We ran r2SCAN+rVV10 on a single Mn adatom on bare Si(100), with buckled dimers (p(2×2)) (remark: relaxed in another spin state, of nearly the same energy; probably depends on the cell's size; functionals disagree on its spin) and found that its shortest adatom–Si bond length at the saddle point of the hop with the lowest activation energy is 2.57 Å, its height h at the TS of the most favorable hop, above the top atom of the clean surface is 0.08 Å and its Hirshfeld spin moment (absolute value) of the diffusing adatom at the top of the lowest hopping barrier is 4.51 μB.